DFT results

Crystal & Case & Functional & Remark & Nuclear quadrupole coupling constant C_Q of ¹⁷O [MHz] \\
\hline
InGaZnO$_4$ with an amorphous structure & O atom (bonded to 3 In and 1 Ga; 3.79 Å from the defect) at interstitial H (charge -1; as a hydroxyl; nearest metals Ga at 2.3 Å, In at 2.8 Å, In at 2.9 Å, In at 3.2 Å and In at 3.3 Å) & HSE06 on r2SCAN geometries & such values missed their lab check; a learned potential made the glass; it may ionize in a larger cell; metals trap two of the electrons, and in HSE06 such forms are almost never as stable as charge +1 & 1.78 \\